RPBE gives Ti_Co at the Si-terminated CoSi₂(111)/β-Si₃N₄(0001) coincidence interface (1 solute per 0.49 nm², 4:1 surface unit cell match, twist angle 0°, Si₃N₄ strain -1.2% and -1.2%) (remark: not checked against measurements; an idealized interface, with no sites tried inside the Si3N4; depends on the coverage, as the cell is narrow) a segregation energy from its most stable form, off the lattice sites beside an empty Co site, in bulk CoSi2 (negative if bound) (most stable site) of -0.46 eV.
r2SCAN gives substitutional Mg on Co sites at the Σ11 (113)[11̄0] symmetric tilt grain boundary of fluorite-type CoSi₂ (Co substitutional site, 0.5 Å off the boundary plane, 1 solute/0.94 nm²) (remark: not checked against measurements) a segregation energy from its most stable form, off the lattice sites beside an empty Co site, in bulk CoSi2 (negative if bound) of -2.34 eV.